Computed values

Compound	Symmetry	Functional	Result
CoSr2O4	I4/mmm, tetragonal	r2SCAN+U	dip position in the reflection spectrum 660 nm; reflectance at the dip minimum 23 %
TaV3W4	Pmmm	r2SCAN meta-GGA	calculated E_gap with SO coupling 0.00 eV
Ga2In2Sr	I4/mmm, tetragonal	r2SCAN meta-GGA	formation energy per atom -0.44 eV atom⁻¹
thortveitite-type YDS	-	r2SCAN meta-GGA	conduction-band effective mass 0.57 m_0
GdSiTe3	R-3	r2SCAN+rVV10	magnetization M 0.00 μB per atom
C26H24CoF2N8O10	P-1	r2SCAN+rVV10	saturation magnetisation μ_0M_s 0.053 T
Be2Ho2SiO7	P-421m, tetragonal	r2SCAN meta-GGA	V_zz at the Be nucleus -0.43 ×10²¹ V/m²; EFG asymmetry parameter η at the Be site 0.63; size of the Be NMR quadrupolar coupling C_Q 0.555 MHz; highest Be NQR frequency 0.296 MHz; V_zz at the Si nucleus 0.059 ×10²¹ V/m²; EFG asymmetry parameter η at the Si site 0.00
Y2MgCo2	P4/mbm	r2SCAN meta-GGA	n(Y 4d) per atom summed over filled states 2.4; normalized first moment of the occupied Y 4d projected density of states about E_F -1.77 eV; n(Co 3d) per atom summed over filled states 7.9; normalized first moment of the occupied Co 3d projected density of states about E_F -2.00 eV
Li3LuBr6	C2	r2SCAN+rVV10	density of states effective mass for electrons 2.8 m_0; effective density of states at the conduction band edge at 300 K 1.2e+20 per cm³; energy separation to the next conduction band 0.09 eV; hole eff. mass 1.9 m_0; valence band DOS mass 3.2 m_0; hole effective density of states (Nv) at 300 K 1.4e+20 per cm³
La2ScZrO	P4/mmm	r2SCAN meta-GGA	unscreened free-carrier plasma energy ħω_p 2.95 eV; lowest of the three principal unscreened plasma energies 2.88 eV; lowest plasmon energy 9.70 eV; plasmonic quality factor −ε_1/ε_2 at 633 nm 0.40; total solar absorptance of an opaque surface 38 %; visible light transmittance of a 10 nm film 26 %
GaCu5	P-62m, hexagonal	r2SCAN meta-GGA	maximum ρλ over the transport axes 9.19 ×10⁻¹⁶ Ω m²
GaV4AsN2	P-6m2, hexagonal	r2SCAN meta-GGA	volume 11.8 Å3/atom